Q: What does r2SCAN+rVV10, averaged at 300 K give for ZnBeO2 (space group I-42d, no. 122)?
A: The mean hole mass is 1.92 mₑ.